First-principles data

YRh2Bi2 [Pmmn], neutral bismuth vacancy (10-fold site), 30-atom cell, from the pure elements
functional: PBEsol
formation enthalpy: 1.44 eV

Sr2NiCuAs2 [P-6m2], neutral copper-on-arsenic antisite defect (next to 3 Ni), 24-atom cell, from the pure elements
functional: rev-vdW-DF2
remark: doubtful: it includes the strain energy of another functional's geometry
formation enthalpy: 2.84 eV

RbTl3I4 [Cmmm], neutral iodine vacancy (next to 1 Rb and 5 Tl), 32-atom cell, from the pure elements
functional: r²SCAN
formation enthalpy: 3.24 eV

Zr2PtGa2 [P4/mbm], neutral zirconium-on-gallium antisite defect, 30-atom cell, from the pure elements
functional: r²SCAN
formation enthalpy: 2.84 eV

Fe6Al2B [P-62m], neutral Al-on-Fe antisite (13-fold site), 27-atom cell, from the pure elements
functional: r²SCAN
formation enthalpy: 0.31 eV

SnPt3S4Se4 [P3m1], neutral tin-on-platinum antisite defect (site 2 of 3), 36-atom cell, from the pure elements
functional: MACE-MPA-0+D3(BJ) (machine-learned potential)
formation enthalpy: 0.06 eV

PbCd5S2Se4 [Cm], neutral cadmium vacancy (site 5 of 5), 36-atom cell, from the pure elements
functional: MACE-MPA-0 (machine-learned potential)
formation enthalpy: 1.91 eV

RbNaTa2O6 [P4/mmm], neutral oxygen vacancy (2-fold site), 30-atom cell, from the pure elements
functional: BLYP
remark: doubtful: it includes the strain energy of another functional's geometry
formation enthalpy: 5.91 eV

LaRhSi2 [P21/m], neutral Rh-on-Si antisite (3-fold site), 32-atom cell, from the pure elements
functional: HSE06
remark: doubtful: it includes the strain energy of another functional's geometry
formation enthalpy: -0.29 eV

W5Mo3 [Pmm2], neutral tungsten-on-molybdenum antisite defect (next to 4 Mo and 4 W), 32-atom cell, W-rich
functional: SevenNet-l3i5 (machine-learned potential)
formation enthalpy: -0.06 eV

CdZn5S5Te [P3m1], neutral Zn vacancy (site 1 of 5), 36-atom cell, from the pure elements
functional: WC
remark: doubtful: it includes the strain energy of another functional's geometry
formation enthalpy: 3.63 eV

Cd6SSe2Te3 [Pmm2], neutral interstitial tellurium, 24-atom cell, from the pure elements
functional: PBEsol
formation enthalpy: 1.54 eV

KAs4O6Br [P6/mmm], neutral copper interstitial, 36-atom cell, from the pure elements
functional: LDA
remark: doubtful: it includes the strain energy of another functional's geometry
formation enthalpy: 2.11 eV

Zr4Co7Ge6 [Im-3m], neutral cobalt vacancy (6-fold site), 34-atom cell, from the pure elements
functional: SevenNet-0 (machine-learned potential)
formation enthalpy: 0.55 eV

FrHClBr [Pm], neutral bromine vacancy, 32-atom cell, from the pure elements
functional: PBEsol
formation enthalpy: 3.55 eV

MgHfRhGa [F-43m], neutral Ga vacancy, 32-atom cell, from the pure elements
functional: HSE06
remark: doubtful: it includes the strain energy of another functional's geometry
formation enthalpy: 1.08 eV

Fe5Co3B4 [Cm], neutral cobalt vacancy (next to 4 B, 4 Co and 7 Fe), 36-atom cell, from the pure elements
functional: BEEF-vdW
remark: doubtful: it includes the strain energy of another functional's geometry
formation enthalpy: 1.89 eV

Au5InGe [P4/mmm], neutral boron interstitial, 28-atom cell, from the pure elements
functional: r²SCAN
formation enthalpy: 1.57 eV

ZrCoNiZn [F-43m], neutral cobalt-on-nickel antisite defect, 32-atom cell, from the pure elements
functional: PBEsol
remark: doubtful
formation enthalpy: 0.05 eV

Nb3V [Fm-3m], neutral niobium vacancy (next to 8 Nb), 32-atom cell, V-rich
functional: r²SCAN
formation enthalpy: 1.59 eV

Hf2Zr2TiS10 [Cm], neutral S vacancy (site 10 of 10), 30-atom cell, from the pure elements
functional: rev-vdW-DF2
remark: doubtful
formation enthalpy: 3.48 eV

Pd2AuZn6 [P-62m], neutral palladium vacancy, 27-atom cell, from the pure elements
functional: HSE06
remark: doubtful: it includes the strain energy of another functional's geometry
formation enthalpy: 1.88 eV

VNi2Ga [P63/mmc], neutral nitrogen interstitial, 32-atom cell, from the pure elements
functional: r²SCAN
formation enthalpy: -0.48 eV

Y8Si5As [I-4], neutral As-on-Si antisite (site 1 of 2), 28-atom cell, from the pure elements
functional: PBEsol
formation enthalpy: -1.33 eV

YTl2BiS4 [P2/m], neutral Bi-on-Tl antisite (site 1 of 2), 32-atom cell, from the pure elements
functional: PBEsol
formation enthalpy: 1.56 eV

L12 PuAl3, neutral interstitial aluminum, 32-atom cell, Pu-rich
functional: PBEsol
remark: doubtful
formation enthalpy: 1.01 eV

NbWMoS6 [P3m1], neutral niobium-on-molybdenum antisite defect, 36-atom cell, from the pure elements
functional: rVV10
formation enthalpy: -0.66 eV

Sr8PtBi5 [I-4], neutral interstitial strontium, 28-atom cell, from the pure elements
functional: r2SCAN+SOC
remark: doubtful: it includes the strain energy of another functional's geometry
formation enthalpy: 0.31 eV

Sr2HgPBi [P21/m], neutral strontium vacancy (3-fold site), 30-atom cell, from the pure elements
functional: r²SCAN
formation enthalpy: 4.41 eV

Ta6Nb [R-3], neutral niobium-on-tantalum antisite defect, 35-atom cell, Ta-rich
functional: r²SCAN
remark: doubtful: the reference from which the result counts may be unsound
formation enthalpy: -0.06 eV

Na2PdO3 [C2/m], neutral lithium interstitial, 36-atom cell, from the pure elements
functional: r2SCAN+D3(BJ)-ATM
formation enthalpy: -0.49 eV

MgZn5S3Te3 [P3m1], neutral tellurium vacancy (site 3 of 3), 36-atom cell, from the pure elements
functional: r2SCAN+D3(BJ)-ATM
formation enthalpy: 2.51 eV